First-principles data

Task: estimate the r2SCAN result for an O atom (bonded to 2 Ga and 1 Zn; 2.90 Å from the defect) at an O vacancy holding one H (charge +1; as H on metal; the missing O was bonded to 2 In and 1 Ga; nearest metals Ga at 1.9 Å, In at 2.3 Å, In at 2.3 Å, Zn at 3.0 Å and In at 3.7 Å) in amorphous In-Ga-Zn oxide (In:Ga:Zn = 1:2:1) (remark: such values missed their lab check; a learned potential made the glass).
Answer: quadrupole coupling C_Q of ¹⁷O -4.84 MHz and field-gradient asymmetry η 0.66

Task: estimate the HSE06 on r²SCAN geometries result for an O atom (bonded to 4 In; 3.24 Å from the defect) at an O vacancy (charge +2; the missing O was bonded to 4 In; nearest metals In at 2.2 Å, In at 2.4 Å, In at 2.5 Å, In at 2.7 Å and In at 3.6 Å) in amorphous In-Ga-Zn-O (In:Ga:Zn = 4:1:1) (remark: such values missed their lab check; a learned potential made the glass).
Answer: quadrupole coupling C_Q of ¹⁷O -2.62 MHz

Task: estimate the RPBE//rev-vdW-DF2 result for SiH2I2 adsorbed on a silicon-terminated C54 TiSi2(111) surface already carrying 10.3 CH3 per square nanometer (1.36 nm² surface supercell) (remark: the same calculation in rev-vdW-DF2 missed its lab check on clean surfaces; the surface itself rearranges; the layer rearranges into a lower form than its reference; a pose with a barely broken bond is lower; an adsorbed state may be short-lived; it may split as it lands; the layer has a lower arrangement that the search missed; may include a further rebuilding of the surface; it binds differently on the clean surface).
Answer: change in adsorption energy from the clean surface (positive if weaker) -0.10 eV

Q: What does r2SCAN give for diffusion of the interstitial H in bulk RuAl (remark: this method missed its lab check)?
A: The migration barrier is 0.20 eV.

Q: What does RPBE//rev-vdW-DF2 give for adsorbed AlCl on the Al/Cu-terminated (001) facet of the η2 phase of CuAl (lattice parameters a > c > b) (remark: the same calculation in rev-vdW-DF2 missed its lab check)?
A: The adsorption energy (negative if bound) is -1.42 eV and the formation energy (against Al(s), HCl(g) and H2(g)) is -1.08 eV.

Task: estimate the rev-vdW-DF2//r²SCAN+rVV10 result for the etch step *AsH2 + *AsH → *As + AsH3(g) (AsH3 forming from AsH2 and a neighbouring AsH; once the site has reacted with 3 HCl) on clean GaAs(110) surface (1.35 nm² supercell) (remark: not checked against measurements; the initial surface may have a lower form).
Answer: activation barrier 1.42 eV

Q: What does r²SCAN+rVV10 give for a surface Si atom (bonded to 3 N, and to C of the adsorbate; 0.2 Å below the adsorbate-free surface's top heavy atom; one of 2 alike) beside reacted GaEt3 (split into C2H5Ga (on N) and 2 × C2H5 (on Si)) on adsorbate-free β-Si3N4(0001) (coverage 0.67 × 10¹⁴ cm⁻²) (remark: the surface is metastable, as it has a lower form; other products may be lower)?
A: The shortest bond length Si-N is 1.71 Å, the longest bond length Si-N is 1.80 Å and the bond length Si-C (to the adsorbate) is 1.88 Å.

Task: estimate the LAK on r²SCAN geometries result for an O atom (bonded to 3 In and 1 Ga; 3.09 Å from the defect) at an O vacancy (charge +2; the missing O was bonded to 1 In, 1 Ga and 1 Zn; nearest metals In at 2.1 Å, Ga at 2.1 Å, Zn at 2.4 Å, In at 3.2 Å and Ga at 3.3 Å) in amorphous In-Ga-Zn-O (In:Ga:Zn = 3:1:1) (remark: such values missed their lab check; a learned potential made the glass; the sign means little, as η is near 1).
Answer: quadrupole coupling C_Q of ¹⁷O 3.07 MHz

Task: estimate the r²SCAN ΔSCF result for a Ga atom (with a share of the trapped electrons; neighbours O at 1.90, 1.93 and 2.05 Å; nearest metal Ga at 2.49 Å; 1.74 Å from the defect) at an O vacancy (charge 0; the missing O was bonded to 3 Ga; nearest metals Ga at 1.5 Å, Ga at 1.7 Å, Ga at 2.4 Å, Ga at 3.1 Å and Ga at 3.4 Å) in amorphous Ga-Zn oxide (Ga:Zn = 5:1) (remark: not checked against measurements; a learned potential made the glass).
Answer: core-level Ga 2p binding-energy shift (relative to its element's mean in the defect-free film) -0.25 eV

Q: What does TASK on r²SCAN geometries give for GaAlAs2 in the P-4m2 structure with 6.25% substitution of Ga by Si (6.8×10²⁰ cm⁻³) (ordered alloy supercell, periodic charge-neutral doping, pristine r2SCAN lattice constants, SOC not included) (remark: not checked against measurements; the sampled k-points may miss some valleys)?
A: The Fermi level above the conduction band edge is 0.451 eV.

Task: estimate the LAK on r²SCAN geometries result for an In atom (bonded to 5 O at 2.11 to 2.23 Å) in amorphous In-Ga-Zn-O (In:Ga:Zn = 1:4:1) (pristine, quenched model 4) (remark: such values missed their lab check, which had only other elements; a learned potential made the glass).
Answer: quadrupole coupling C_Q of ¹¹⁵In -147 MHz

Task: estimate the ωB97M-V with measured sublimation enthalpies and rev-vdW-DF2's formation energy of the solid result for the reaction 3 Al(N(CH3)2)3(g) + 2 NiCp(NO)(g) + 9/2 H2(g) → Ni2Al3(s) + 2 CpH(g) + 3 HN(CH3)2(g) + 6 CH3NCH2(g) + 2 NH3(g) + 2 H2O(g) (remark: this method missed its lab check).
Answer: reaction enthalpy at 298 K -2.75 eV

Q: What does rev-vdW-DF2 give for MoO2Br2* on Mo3Si(110) (Si-terminated) with 11.8 O per nm² pre-adsorbed (1.35 nm² surface supercell) (remark: the surface itself rearranges; the layer rearranges into a higher form than its reference, and a lower one may exist; the layer has a lower arrangement that the search missed)?
A: The longest Mo-O bond length within the adsorbate is 2.06 Å.

Task: estimate the r2SCAN result for the aluminum–vacancy complex (Al_Ga–V_N) in alpha-gallium nitride (total magnetic moment 0 μB for q = +3 and 1 μB for q = +2) (remark: one charge is never the lowest (negative U); the pair isn't bound at some charges; such barriers missed their lab check, and real ones can be far lower).
Answer: Marcus capture barrier (electron capture at charge +3) 0.59 eV, classical capture barrier from the configuration-coordinate curves (hole capture at charge +2) 0.22 eV and Marcus capture barrier (hole capture at charge +2) 0.21 eV

Task: estimate the RPBE ΔSCF on r²SCAN+rVV10 geometries result for a surface Rh atom (bonded to 9 Rh, and to P of the adsorbate; 0.1 Å above the adsorbate-free surface's top heavy atom) beside intact adsorbed PCl3 on bare (111)-oriented rhodium surface (coverage 1.01 × 10¹⁴ cm⁻²) (remark: its lab check passed, but had no case like this; at best metastable, as a reacted form is lower).
Answer: core-level Rh 3d5/2 binding energy (from the Fermi level, calibrated to one measured line) 307.43 eV and core-level Rh 3d5/2 binding-energy shift (relative to the substrate's own line) 0.21 eV

Q: What does r²SCAN on HSE06 geometries give for Ge on Al's site next to Ti on Al's site in wurtzite AlN (space group P63mc) (charge -1, spin 1/2, about Cs symmetry, nucleus: Ti with 4 N at 1.88 to 2.20 Å and 1 Ge at 2.62 Å, part of the defect and with the most spin)?
A: The net spin on the atom (in its Voronoi cell) is 0.799 electrons.

Q: What does r²SCAN with semicore states give for a Ga atom (bonded to 4 O at 1.79 to 1.88 Å) in amorphous gallium zinc oxide with an atomic Ga:Zn ratio of 1:1 (pristine, quenched model 4) (remark: such values missed their lab check; a learned potential made the glass)?
A: The quadrupole coupling C_Q of ⁷¹Ga is 16.0 MHz.

Q: What does HSE06 give for a substitutional niobium impurity at the magnesium site (Nb_Mg) in magnesium oxide (space group Fm-3m) (charge 0, spin 3/2, about Oh symmetry, nucleus: Nb with 6 O at 2.21 Å, part of the defect and with the most spin) (remark: transition-metal guests' couplings missed their lab check; much of the isotropic part may be the PAW potential's error; the PAW potential put a test molecule's isotropic part far off; the orbital term is left out, and may be large)?
A: The principal ⁹³Nb hyperfine value (smallest in size) is -245 MHz, the principal ⁹³Nb hyperfine value (middle in size) is -245 MHz, the principal ⁹³Nb hyperfine value (largest in size) is -245 MHz and the core-polarization part of the isotropic ⁹³Nb hyperfine coupling is -37.9 MHz.

Q: What does r²SCAN+rVV10 give for a free-standing (211) film of 5 cation layers cut from antipolar orthorhombic (Pbca) HfO2 (indexed on a 10.0 × 5.2 × 5.0 Å cell, with 4 × (O replaced by 2 F) on each face per 89 Å² cell) (remark: not checked against measurements)?
A: The change from the bulk in the spacing between cation layers 1 and 2 (counted from the surface, mean of both faces) is 0.0 % and the change from the bulk in the spacing between cation layers 2 and 3 (counted from the surface, mean of both faces) is 0.0 %.

Task: estimate the HSE06 ΔSCF on r²SCAN geometries result for an O atom (of a hydroxyl; neighbours Ga at 1.85 Å (which has 4 O), In at 2.25 Å (4 O); H at 0.973 Å; 0.97 Å from the defect) at interstitial H (charge -1; as a hydroxyl; nearest metals Ga at 2.5 Å, Ga at 2.6 Å, In at 2.7 Å, In at 3.2 Å and Ga at 3.2 Å) in amorphous indium gallium oxide with an atomic In:Ga ratio of 1:2 (remark: a learned potential made the glass; metals trap two of the electrons, and in HSE06 such forms are almost never as stable as charge +1; without the cell's charged background, about 0.2 eV higher per unit of positive charge).
Answer: core-level O 1s binding-energy shift (relative to its element's mean in the defect-free film) 0.91 eV

Q: What does r2SCAN give for heavily doped CdTe (F-43m) with 3.12% substitution of Te by Cl ([Cl] = 4.5×10²⁰ cm⁻³) (ordered doping with neutral centers, lattice parameters constrained to undoped r2SCAN+rVV10 values, excluding spin-orbit coupling) (remark: not checked against measurements; the Fermi level is uncertain; the sampled k-points may miss some valleys)?
A: The Fermi level above the conduction band edge is 0.950 eV.

Q: What does TASK on r²SCAN+rVV10 geometries give for 2H-MoSe2 (P63/mmc) with a substitutional Hf_Mo density of 6.7×10²⁰ cm⁻³ (4.17% of the Mo sublattice) (bulk layered material, ordered neutral dopants, lattice constants fixed at pristine r2SCAN+rVV10 values, SOC neglected) (remark: not checked against measurements; its carriers are neither clearly free nor bound)?
A: The shift of the conduction band edge on doping (aligned at the host's cores) is 0.038 eV, the spectral weight kept by the conduction band edge is 94 % and the share of the conduction band edge on Hf is 0.2 %.

Task: estimate the rev-vdW-DF2 result for HCOOH(a) → HCOO(a) + H(a) on Ru(0001) precovered with 2.9 trimethylenemethane/nm² (1.02 nm² cell, tmm: trimethylenemethane) (remark: not checked against measurements).
Answer: reaction energy (each species adsorbed separately) -0.94 eV

Q: What does PBEsol give for the band of the antisymmetric Mo-O stretch of O bonded to La and Mo (2 modes per cell) at the reacting site after the step MoO2Cl2 → MoO2Cl* + Cl* on bare La2O3(0001) in its hexagonal phase (1.2 nm² supercell) (remark: such values missed their lab check in r2SCAN+rVV10; the product may have lower forms)?
A: The harmonic wavenumber (intensity-weighted mean) is 817 cm-1.

Task: estimate the rev-vdW-DF2 result for cyclo[CH(SiH3)CHCHCHCH] ring on Ni/Si-terminated NiSi(010) with lattice constants b < a < c.
Answer: longest C-C bond length within the adsorbate 1.55 Å

Q: What does HSE06 give for a V_O–NH complex near the m-HfO2(001)/a-SiO2 interface (distance to interface 1 = 0.7 Å, in m-HfO2) (remark: one site in one model; the passivant doesn't stay bonded at the defect)?
A: The net spin moment (charge state -2) is 0.00 μB.

Task: estimate the HSE06 result for Fe on Ga's site next to Li on Ga's site in beta-Ga2O3 (space group C2/m) (charge -1, spin 2, on the Ga site with 4 O at a mean 1.84 Å and the Ga site with 6 O at a mean 2.00 Å, about C1 symmetry, nucleus: O with 2 Ga at 1.84 to 1.85 Å and 1 Fe at 1.93 Å, 1.93 Å from the atom with the most spin).
Answer: isotropic ¹⁷O hyperfine coupling a -15.2 MHz, axial ¹⁷O hyperfine coupling b (A∥ = a + 2b) 1.69 MHz, quadrupole coupling eQVzz/h of ¹⁷O 6.61 MHz, field-gradient asymmetry η 0.19, net spin on the atom (in its Voronoi cell) 0.073 electrons and net s spin on the atom (in its PAW sphere) 0.007 electrons

Q: What does PBEsol ΔSCF on r²SCAN+rVV10 geometries give for a surface Ir atom (bonded to 9 Ir, and to Si of the adsorbate; 0.1 Å above the adsorbate-free surface's top heavy atom) beside intact adsorbed SiBr4 on bare (111)-oriented iridium surface (coverage 0.98 × 10¹⁴ cm⁻²) (remark: its lab check passed, but had no case like this; at best metastable, as a reacted form is lower)?
A: The core-level Ir 4f7/2 binding energy (from the Fermi level, calibrated to one measured line) is 60.49 eV and the core-level Ir 4f7/2 binding-energy shift (relative to the substrate's own line) is -0.32 eV.

Q: What does PBEsol give for a 2-atom Zn cluster on bare θ-TaN(0001), ending in Ta (lowest heaped or upright form)?
A: The shortest Zn-Zn distance within the cluster is 2.46 Å, the shortest distance to a surface Ta atom is 2.68 Å, the net Bader charge on the cluster is -0.12 e, the net Hirshfeld spin moment on the cluster is 0.0 μB and the adhesion energy against the free cluster frozen in this shape (positive if bound) is 2.73 eV.

Q: What does HSE06 on r²SCAN geometries give for an In atom (bonded to 5 O and 1 H; to 6 O without the defect; 1.88 Å from the defect) at an O vacancy holding two H (charge 0; as two H on metals; the missing O was bonded to 1 In and 2 Zn; nearest metals Zn at 2.0 Å, In at 2.0 Å, Zn at 2.3 Å, In at 3.2 Å and Ga at 3.5 Å) in amorphous In-Ga-Zn oxide (In:Ga:Zn = 3:1:2) (remark: such values missed their lab check, which had only other elements; a learned potential made the glass)?
A: The quadrupole coupling C_Q of ¹¹⁵In is -213 MHz.

Q: What does PBE0-D3(BJ)/SMD//B3LYP-D4 give for the aqueous cleavage of the Ge-O bond of GeF3-OSi(OH)3 (a cluster model of a silicate of Ge) by water (3 further explicit waters, in pure water, associative path) (remark: this method missed its lab check)?
A: The Gibbs energy barrier at 25 °C (largest rise from the reactants or any minimum reached first) is 43.7 kJ/mol and the log10 of the Eyring rate per bond in s⁻¹ (25 °C, in pure water) is 5.1.

Task: estimate the HSE06 on r²SCAN geometries result for a Ga atom (bonded to 5 O; 3.39 Å from the defect) at interstitial H (charge -1; as a hydroxyl; nearest metals Ga at 2.3 Å, Ga at 2.6 Å, In at 2.7 Å, Ga at 2.8 Å and Ga at 3.1 Å) in amorphous indium gallium oxide with an atomic In:Ga ratio of 1:5 (remark: such values missed their lab check; a learned potential made the glass; metals trap two of the electrons, and in HSE06 such forms are almost never as stable as charge +1).
Answer: quadrupole coupling C_Q of ⁷¹Ga 12.8 MHz